Simulation summary

Crystal; System; Method; Remark; Transition-state energy (relative to the separated reactants) [eV]
bare TiN(100); "reaction ethanedithiol → C2H5S2* + H* (by S-H scission, on the surface's metal atoms; ethanedithiol = 1,2-ethanedithiol), 1.16 nm² cell"; rev-vdW-DF2//r2SCAN+rVV10; "r2SCAN+rVV10 missed its lab check on barriers; a structure isn't fully relaxed"; -0.47